Cs4ZrTe4 [#2] / HSE / calculated minimum vertical gap between the valence and conduction bands 2.93 eV
ZrSn2O6 [P-31m] / HSE / calculated minimum vertical gap between the valence and conduction bands 5.12 eV / calculated band gap with SOC 5.12 eV / mass density 6.46 g/cm3 / formation energy with respect to competing phases 100 meV atom⁻¹
CaGeO3 perovskite [#62] / r2SCANh / calculated minimum vertical gap between the valence and conduction bands 3.88 eV / mass density 5.21 g/cm3 / formation energy with respect to competing phases 64 meV atom⁻¹ [experiment: density = 5.17 g/cm³ (perovskite)]
K2P [#166] / HSE / calculated minimum vertical gap between the valence and conduction bands 0.89 eV